According to GGA-PBEsol, a neutral vacant Y site (VY) (site 1 of 2) in Y₂ScAlN₄ in P2/m, monoclinic (32-atom cell) has an average outward displacement of the defect's nearest neighbors of 0.162 Å and a maximum host-atom displacement of 0.171 Å.
According to GGA-PBE, a neutral Te-on-S antisite (TeS) (next to 4 Zn) in BeZn₂S₂Te in Imm2, orthorhombic (30-atom cell) has an average outward displacement of the defect's nearest neighbors of 0.222 Å and a maximum host-atom displacement of 0.259 Å.
According to GGA-PBEsol, a neutral vacant O site (VO) (3-fold site) in InMnO₃ in P6₃/mmc, hexagonal (30-atom cell) (remark: not the ground state) has an average outward displacement of the defect's nearest neighbors of 0.023 Å and a maximum host-atom displacement of 0.098 Å.
According to rev-vdW-DF2, a neutral Mo-on-Se antisite (MoSe) in Mo₂S₃Se in P-6m2, hexagonal (36-atom cell) has an average outward displacement of the defect's nearest neighbors of -0.105 Å and a maximum host-atom displacement of 0.117 Å.
According to r2SCAN+D3(BJ), a neutral Se-on-S antisite (SeS) in Hf₂SSe₂Te in Pm, monoclinic (24-atom cell) has an average outward displacement of the defect's nearest neighbors of 0.022 Å and a maximum host-atom displacement of 0.027 Å.
At the PBE+D3(BJ) level, a neutral P-on-As antisite (PAs) (site 8 of 8) in As₄P in Cm, monoclinic (30-atom cell) shows an average outward displacement of the defect's nearest neighbors of -0.073 Å and a maximum host-atom displacement of 0.087 Å.
At the r²SCAN level, a neutral Mg-on-Hf antisite (MgHf) in MgHfB₄ in Pmmm, orthorhombic (24-atom cell) shows an average outward displacement of the defect's nearest neighbors of 0.021 Å and a maximum host-atom displacement of 0.042 Å.
At the r²SCAN level, a neutral vacant Pb site (VPb) in Li₂PbGeS₄ in I-42m, tetragonal (32-atom cell) shows an average outward displacement of the defect's nearest neighbors of 0.089 Å and a maximum host-atom displacement of 0.165 Å.
At the GGA-PBE level, a neutral Nb-on-Hf antisite (NbHf) in HfNbAl₆ in C2/m, monoclinic (48-atom cell) shows an average outward displacement of the defect's nearest neighbors of -0.022 Å and a maximum host-atom displacement of 0.035 Å.
According to r²SCAN, a neutral Si-on-Ge antisite (SiGe) in Mg₈SiGe₃ in Pm-3m, cubic (24-atom cell) has an average outward displacement of the defect's nearest neighbors of -0.005 Å and a maximum host-atom displacement of 0.005 Å.
According to GGA-PBE, a neutral Fe-on-Sc antisite (FeSc) in ScRuFe₂O₆ in R3, rhombohedral (40-atom cell) (remark: doubtful) has an average outward displacement of the defect's nearest neighbors of -0.042 Å and a maximum host-atom displacement of 0.107 Å.
According to GGA-PBE, a neutral C-on-Si antisite (CSi) in SiC in Imm2, orthorhombic (under +2.25% of biaxial strain in the (110) plane, 32-atom cell) has an average outward displacement of the defect's nearest neighbors of -0.214 Å and a maximum host-atom displacement of 0.217 Å.
At the GGA-PBEsol level, a neutral Ta-on-Cu antisite (TaCu) (site 2 of 3) in Cu₆TaNbTe₈ in P-42m, tetragonal (32-atom cell) shows an average outward displacement of the defect's nearest neighbors of 0.102 Å and a maximum host-atom displacement of 0.106 Å.
According to GGA-PBEsol, a neutral vacant O site (VO) (next to 2 Ga and 1 In) in InGa₂AlO₆ in Cm, monoclinic (30-atom cell) has an average outward displacement of the defect's nearest neighbors of -0.098 Å and a maximum host-atom displacement of 0.527 Å.
At the GGA-PBEsol level, a neutral vacant S site (VS) in CdS in R3m, rhombohedral (under -0.75% of biaxial strain in the (111) plane, 32-atom cell) shows an average outward displacement of the defect's nearest neighbors of -0.309 Å and a maximum host-atom displacement of 0.568 Å.
According to GGA-PBEsol, a neutral vacant Sn site (VSn) (8-fold site) in Sn₂GeSiO₈ in I-4, tetragonal (24-atom cell) has an average outward displacement of the defect's nearest neighbors of 0.110 Å and a maximum host-atom displacement of 0.302 Å.
According to PBE+D3(BJ), a neutral Mo vacancy in WMoS4 in R3m (24-atom cell) has an average outward displacement of the defect's nearest neighbors of -0.018 Å and a maximum host-atom displacement of 0.039 Å.
At the GGA-PBE level, a neutral Nb vacancy in ScNbB2 in Pmn21 (32-atom cell) shows an average outward displacement of the defect's nearest neighbors of 0.023 Å and a maximum host-atom displacement of 0.177 Å.
At the r²SCAN level, a neutral vacant Ti site (VTi) in TiIrSi₂ in Pmc2₁, orthorhombic (32-atom cell) shows an average outward displacement of the defect's nearest neighbors of -0.106 Å and a maximum host-atom displacement of 0.190 Å.
At the LDA level, a neutral vacant Ni site (VNi) (site 5 of 5) in Fe₃CoNi₈ in P2/m, monoclinic (24-atom cell) shows an average outward displacement of the defect's nearest neighbors of -0.029 Å and a maximum host-atom displacement of 0.075 Å.
At the GGA-PBEsol level, a neutral Sc vacancy (site 2 of 2) in YSc2AlN4 in R3m (32-atom cell) shows an average outward displacement of the defect's nearest neighbors of 0.112 Å and a maximum host-atom displacement of 0.126 Å.
At the r²SCAN level, a neutral vacant In site (VIn) (site 2 of 5) in In₅AlN₆ in P3m1, trigonal (36-atom cell) shows an average outward displacement of the defect's nearest neighbors of 0.200 Å and a maximum host-atom displacement of 0.224 Å.
According to r2SCAN+D3(BJ), a neutral vacant Pt site (VPt) (next to 1 S, 3 Se and 2 Te) in Pt₃TeSSe₄ in Cm, monoclinic (27-atom cell) (remark: doubtful: the cell, or its vacuum, may be too small for this result) has an average outward displacement of the defect's nearest neighbors of 0.084 Å and a maximum host-atom displacement of 0.387 Å.
According to r²SCAN, a neutral Al-on-P antisite (site 3 of 3) in Ga4Al2P3As3 in P3m1 (36-atom cell) has an average outward displacement of the defect's nearest neighbors of 0.123 Å and a maximum host-atom displacement of 0.205 Å.